Calculated properties

Q: What does rev-vdW-DF2 give for Pd in place of one Al atom in the top plane of the Al/Co-terminated CoAl(110) surface?
A: The height h of Pd above the top atoms of the bare surface is 0.03 Å, the off-site displacement of Pd is 0.03 Å, the r(Pd–nearest Co) is 2.52 Å, the r(Pd–nearest Al) is 2.76 Å, the Bader charge of the palladium atom is -0.59 e and the maximum host-atom displacement Δr$_{max}$ is 0.08 Å.